First-principles data

When S2 Se1 Te3 Zn6 in P3m1, trigonal is calculated with PET-OMat-S (machine-learned potential), the G_VRH is 23.66 GPa, the polycrystalline Young's modulus (Hill) is 61.25 GPa, the C11 is 85.98 GPa, the C12 is 32.51 GPa, the C13 is 28.19 GPa and the C33 is 97.58 GPa.

When Ag1 Ga5 S8 in F-43m, cubic is calculated with DFT-PBEsol, the G_VRH is 20.62 GPa, the polycrystalline Young's modulus (Hill) is 57.21 GPa, the C11 is 91.72 GPa, the C12 is 80.89 GPa, the C44 is 45.95 GPa and the Poisson's ratio (Voigt–Reuss–Hill average) is 0.387.

We ran PET-OMat-S (machine-learned potential) on Ba1 Mg2 S3 Se1 Sr1 in Pmm2, orthorhombic and found that its G_VRH is 24.26 GPa, its polycrystalline Young's modulus (Hill) is 62.16 GPa, its maximum zone-centre phonon frequency ω_max of the modelled cell is 338.6 cm⁻¹, its ΔH_mix relative to Ba2Mg2SeS3 (Pmm2) and Sr2Mg2SeS3 (Pmm2) is 11.15 meV/atom, its Poisson's ratio (Voigt–Reuss–Hill average) is 0.281 and its v_L (polycrystal) is 4.686 km/s.

We ran PET-MAD-S 1.6 (machine-learned potential) on Ag1 In1 Zr6 in Pm-3, cubic and found that its G_VRH is 40.76 GPa, its polycrystalline Young's modulus (Hill) is 107.2 GPa, its C11 is 168.2 GPa, its C12 is 60.52 GPa, its C44 is 33.78 GPa and its Poisson's ratio (Voigt–Reuss–Hill average) is 0.315.

When Mg4Hg2Se4TeS in Cm is calculated with PET-MAD-S 1.6 (machine-learned potential), the G_VRH is 16.14 GPa, the polycrystalline Young's modulus (Hill) is 43.31 GPa, the Poisson's ratio (Voigt–Reuss–Hill average) is 0.342, the v_L (polycrystal) is 3.728 km/s, the transverse acoustic velocity v_T in polycrystalline form is 1.826 km/s and the Debye temperature derived from elastic moduli is 201.4 K.

We ran SevenNet-l3i5 (machine-learned potential) on Fe1 P1 Pd1 in P4/nmm, tetragonal and found that its G_VRH is 57.01 GPa, its polycrystalline Young's modulus (Hill) is 157.6 GPa, its C11 is 282.0 GPa, its C12 is 163.5 GPa, its C13 is 190.0 GPa and its C33 is 397.5 GPa.

When Ge1 Ni2 P1 Y1 in I4mm, tetragonal is calculated with PET-OMat-S (machine-learned potential), the G_VRH is 60.91 GPa, the polycrystalline Young's modulus (Hill) is 157.6 GPa, the C11 is 209.4 GPa, the C12 is 59.65 GPa, the C13 is 103.2 GPa and the C33 is 200.4 GPa.

We ran PET-OMat-S+D3(BJ) (machine-learned potential) on Br1 I1 In2 Se2 in Cm, monoclinic and found that its G_VRH is 6.48 GPa, its polycrystalline Young's modulus (Hill) is 17.27 GPa and its Poisson's ratio (Voigt–Reuss–Hill average) is 0.332.